r2SCAN + transition-state theory gives a-Ga-Zn-O (Ga:Zn = 1:2) containing an H_i defect (sample average) (remark: a learned potential made the glass; the activation energy is too high, to judge by measurements) an E_a of defect diffusion in charge state +1, 100–400 °C of 1.27 eV.
B2GP-PLYP-D3(BJ)//ωB97X-D3(BJ) predicts that dissociative electron attachment to gas-phase Ti(O)H yielding O⁻ and TiH (remark: not checked against measurements) has a thermochemical threshold E_th(0 K) of 5.80 eV.
hybrid DFT (HSE06) gives the Ti_i defect in beta-silicon nitride (P6_3/m) (charge +1, spin 3/2, about S6 symmetry, nucleus: Si with 4 N at 1.71 to 1.76 Å, 2.82 Å from the atom with the most spin, mean of 6 alike) (remark: the isotropic part lacks core polarization) a Si-29 contact hyperfine constant of -0.18 MHz and a ²⁹Si dipolar hyperfine coupling T (A∥ = a_iso + 2T) of -0.83 MHz.
r2SCAN-D4//ωB97X-D3(BJ) gives the gas-phase dissociative ionization e⁻ + Rh(EtCp)(CO)2 → Rh(EtCp)(CO) + CO⁺ + 2 e⁻ (remark: not checked against measurements; a ground state's spin is unsure) a thermochemical threshold E_th(0 K) of 16.40 eV.
r2SCAN+rVV10 gives the reaction Hf-N + NH3 → Hf-NH2 + H-N of one molecule with one Hf-N bond in amorphous Hf2Si2O5N2 (lowest found in a search over such bonds) (remark: this method missed its lab check on reaction energies; a learned potential made the glass; the search is unsure in glasses with a metal; the attacked bond doesn't fully break) an overall reaction energy from the free gas molecule and guest-free glass to the product (negative if downhill) of -1.53 eV.
PBEsol at r2SCAN's lattice gives Mg on Sc's site next to N on O's site in cubic Sc2O3 (Ia-3) (charge +2, C1 symmetry) a length of the defect's N-O bond of 1.268 Å and an average Mg–O bond length over 4 bonds to the defect Mg of 2.020 Å.
rev-vdW-DF2//r2SCAN+rVV10 gives the reaction O-H* + SiH2Cl2 → O-SiH2Cl* + HCl (first ligand exchange) on Si(100)-2×1 saturated with coadsorbed OH and H (one pair per dimer, all OH on one side of the row) (simulation cell of area 1.18 nm²) (remark: not checked against measurements) a reactant E_ad (negative for exothermic adsorption) of -0.49 eV, a reaction energy from separated reactants to separated products of -0.37 eV, a reaction energy ΔE_r before product desorption, referenced to the separated reactants of -0.62 eV and a desorption energy E_des of the gaseous product of 0.25 eV.
r2SCAN+rVV10 predicts that gallium-doped ZrO2 in the polar Pca2_1 phase, Ga on 6.25% of cation sites with compensating V_O on 1.56% of O sites ((001) film, equibiaxial strain +2%, one SQS realization, cell contents Zr30Ga2O63) has a V per cation of 34.70 Å3, an avg. polar displacement of anions vs. ideal fluorite lattice sites of 0.214 Å and an average biaxial film stress σ_f (compressive negative) of 7.2 GPa.
r2SCAN+rVV10 gives the reaction O-H* + Hf(MeCp)2Me(OMe) → O-Hf(MeCp)2Me* + MeOH (Hf(MeCp)2Me(OMe) = methoxo(methyl)bis(methylcyclopentadienyl)hafnium) at a full inhibitor layer of aniline (bound by aniline + OH* → C6H6N* + H2O; 4.2 per nm²), less one molecule per cell, on amorphous HfO2 film surface with an areal OH density of 6.7/nm² (supercell area of 1.19 nm²) (remark: a surface atom is drawn up, over an unknown barrier; an unconfirmed saddle; one patch of a glass that a learned potential made) a Bader atomic charge of the H atom taking part in the reaction, at the transition state of 0.63 e and a Bader atomic charge of the Hf atom taking part in the reaction, at the transition state of 2.29 e.
a mean-field microkinetic model on rev-vdW-DF2 (worse than guessing on published processes) gives ABC-type thermal RhAl ALD on Al/Rh-terminated RhAl(110) (A = RhCl3, B = Al(N(CH3)2)3, C = H2) (doses: 10 Pa for 2 s then 100 Pa for 10 s then 100 Pa for 10 s, with 5 s purges) (remark: this model missed its lab check; growth from the precursor alone may be false; saturation is unsure, as dense layers rebuild the surface; by-products leave only because the model's crowding weakens their binding; self-limited growth; growth may be false, as a reactant would probably just condense) a net growth per cycle of aluminum at a deposition temperature of 100 °C of 1.1 atoms/nm² and a net growth per cycle of rhodium at a deposition temperature of 100 °C of 1.1 atoms/nm².
harmonic transition-state theory on r2SCAN+rVV10//rev-vdW-DF2 predicts that splitting of chemisorbed SiCl2I2 into adsorbed SiCl2I and an iodine adatom on Si-terminated NbSi2(10-12) (remark: the same calculation in rev-vdW-DF2 missed its lab check on barriers; the saddle is mainly another motion than the bond's breaking) has a log10(k_f/s⁻¹) at 200 °C of 10.3, a log10(k_f/s⁻¹) at 300 °C of 10.7, a log10(k_f/s⁻¹) at 400 °C of 10.9, a lg(k_rev/s⁻¹) at 300 °C, site-normalised, unit coverages of -3.9 and a log10 of the reaction probability per incident gas molecule at 300 °C of -1.0.
ωB97M-V//ωB97X-D3(BJ) predicts that gaseous CuF2 (name: copper difluoride) (remark: not checked against measurements; a ground state's spin is unsure) has an adiabatic ionization energy of 13.10 eV.